Task: estimate the r²SCAN+U result for triclinic CaNiO7P2 (space group P-1).
Answer: bulk-to-shear modulus ratio 1.79, longitudinal sound velocity 6.44 km/s, shear wave velocity 3.65 km/s, mean sound speed 4.05 km/s, TD 538 K and minimum lattice thermal conductivity 1.5 W m⁻¹ K⁻¹